Calculated properties

Compound & Space group & Case & Theory & Result \\
\hline
Cu₂Co₂Cl₆IBr & P1 & - & HSE12 & net moment 0.67 μB per atom \\
Ni₄Ag₃In₃ & P3̄m1 & - & HSE06 & density of states within about 0.4 eV of the Fermi level 0.390 states/eV per atom \\
AgSbTe₂(010) surface & C2/m & 8.6 Å slab & GGA-PBEsol & electron affinity 4.04 eV \\
Ca₄PdAu₂Ag(112̄0) surface & R3̄m & 5.0 Å slab & GGA-PBEsol & density of states within about 0.2 eV of the Fermi level 0.512 states/eV per atom \\